Computed values

Formula; Space group; Theory; Surface formation energy [J m-2]
intermetallic Sc2Pd2In(111) surface; P42/mnm; r2SCAN meta-GGA; 1.38